First-principles data

Compound & Symmetry & System & Functional & Remark & Result \\
\hline
amorphous-phase GeSe$_2$ & - & one N2 molecule, deepest energy well in a single cell, centered 3.3 Å from the closest atom of the undisturbed matrix, with a closest contact of 3.42 Å between N and Se & r2SCAN on r2SCAN+rVV10 geometries & not checked against measurements; a learned potential made the glass & dissolution energy (referenced to the free gas, negative if favorable) 0.02 eV \\
V2N & P-31m & Be on N's site, the lowest of the inequivalent sites, rich limits set by the pure elements or spontaneous vacancies, ignoring other compounds & r²SCAN & not checked against measurements & heat of solution of bulk beryllium at the V-rich limit 1.42 eV; heat of solution of bulk beryllium at the N-rich limit 4.70 eV \\
WC & P-6m2 & interstitial Ta & RPBE on r2SCAN geometries & not checked against measurements; it pushes an atom of W off its site & heat of solution of Ta from bulk tantalum 10.93 eV \\
MoC & P-6m2 & interstitial Ga & PBEsol on r2SCAN geometries & not checked against measurements & heat of solution of Ga from bulk gallium 7.04 eV \\
an extra Nb atom in amorphous Ta40W35Si25 & - & relaxed from the largest voids, mean over sites & PBEsol on r2SCAN geometries & not checked against measurements; a learned potential made the glass; the glass settled further at some sites & insertion energy relative to bulk Nb 1.21 eV \\
interstitially incorporated La in amorphous SrTiO$_3$ & - & q = +3 e, Fermi level in mid-gap, arithmetic mean over the global-minimum sites of the cells & r²SCAN & not checked against measurements; a learned potential made the glass & insertion energy relative to bulk La -5.62 eV; solution energy relative to an isolated La atom -9.55 eV \\
amorphous-phase TiSi$_2$O$_6$ & - & one CO molecule, deepest energy well in a single cell, centered 3.12 Å from the closest atom of the undisturbed matrix, with a closest contact of 2.44 Å between C and Ti & PBE0-D3(BJ) on r2SCAN+rVV10 geometries & not checked against measurements; a learned potential made the glass & dissolution energy (referenced to the free gas, negative if favorable) -0.50 eV \\
amorphous-phase TiO$_2$ & - & one triplet O2 molecule, most stable site in a single supercell, center 2 Å from the nearest unperturbed host atom, shortest guest–host distance d(O–O) = 2.34 Å & r2SCAN+rVV10 & not checked against measurements; a learned potential made the glass; the search can miss sites where the gas takes an electron or reacts & dissolution energy (referenced to the free gas, negative if favorable) 0.76 eV; ZPE correction to the solution energy 0.05 eV \\
cubic TaC & Fm$\bar{3}$m & La on the Ta site & PBEsol on r2SCAN geometries & not checked against measurements & defect formation energy of dissolved La, chemical potentials fixed by bulk La and bulk Ta 4.25 eV \\
hexagonal Pd$_2$Si & P$\bar{6}$2m & Ti on the Pd site, most favorable crystallographically distinct site, rich conditions limited only by the pure elements or spontaneous vacancies, no other intermetallics or compounds included & r²SCAN & not checked against measurements & heat of solution of bulk titanium at the Pd-rich limit 0.07 eV; heat of solution of bulk titanium at the Si-rich limit -0.97 eV \\
cubic RhAl & Pm$\bar{3}$m & Nb on the Al site, Δμ$_i$ ≤ 0 and vacancy E$_f$ ≥ 0 as the only bounds on the rich limits, no limits from other compounds & r²SCAN & not checked against measurements & heat of solution of bulk niobium at the Rh-rich limit 0.10 eV; heat of solution of bulk niobium at the Al-rich limit 1.88 eV \\
SiN:H (Si-rich, amorphous, H content 13 at.%, model Si$_{52}$N$_{56}$H$_{16}$) & - & one N2 molecule, deepest energy well in a single cell, centered 2.09 Å from the closest atom of the undisturbed matrix, with a closest contact of 2.23 Å between N and H & PBE0-D3(BJ) on r2SCAN+rVV10 geometries & not checked against measurements; the glass is a bond-switching model; for the intact gas, which may also react with the glass & dissolution energy (referenced to the free gas, negative if favorable) 0.20 eV \\